* LaSi2TaO8 (I-4m2, No. 119): SG4 computed band-gap energy 3.1 eV
* Pt4S3Se3Te2 (P3m1): rVV10 lowest zone-center optical phonon frequency (negative if imaginary) 15.75 cm^-1
* B2NAs (I-42d): PBEsol atomic volume 9 Å3/atom
* MgZn3Zr4Rh4 intermetallic (I4mm, No. 107), [001] axis strained uniaxially by -2.4%: PBEsol (remark: without LO-TO splitting) top zone-centre optical mode 331 cm^-1
* silver mercury indium selenide (AgHg2InSe4) (I-42m, No. 121): PET-MAD-S 1.6 (machine-learned potential) atomic volume 29 Å3/atom
* magnesium zirconium oxide (Mg2ZrO4) (C2/m, No. 12): HSE06 computed band-gap energy 5.6 eV
* Zn2Mg2SeTe3 (P-4m2, No. 115): PBEsol atomic volume 29 Å3/atom
* CdLiAgSiS4 (I-4, No. 82): HSE06 lowest zone-center optical phonon frequency (negative if imaginary) 51.65 cm^-1
* europium boride (EuB2) (I4/mmm, No. 139): PBEsol (remark: not the ground state) E_form 0.7 eV atom⁻¹
* ordered Mg0.5Zn0.5Lu (Fm-3m, No. 225): HSE06 (remark: without LO-TO splitting) top zone-centre optical mode 236 cm^-1
* TlHPbF6 (P1, No. 1): PBEsol computed band-gap energy 1.4 eV
* barium silver antimonide (BaAg4Sb2) (R-3m, No. 166): PBEsol density of electronic states g(E) within roughly 0.2 eV on either side of the Fermi level 0.184 states/eV per atom, stiffness matrix element C11 122.5 GPa, stiffness matrix element C12 55.33 GPa, stiffness matrix element C13 32.25 GPa, stiffness matrix element C33 87.08 GPa, stiffness matrix element C44 4.11 GPa
* Sb2Te2S (C2/m, No. 12): PBE0 computed band-gap energy 0.9 eV
* barium calcium platinum oxide (BaCaPtO3) (C2/m, No. 12): PBEsol shear sound speed (polycrystalline) 2.584 km/s, Debye temperature Θ_D from the average sound velocity 347.8 K
* vanadium tungsten carbide (V4WC4) (I4/m, No. 87): GFN1-xTB (tight binding) (remark: without LO-TO splitting) top zone-centre optical mode 689 cm^-1
* TiNi2 intermetallic (Cmcm, No. 63): PBEsol atomic volume 12 Å3/atom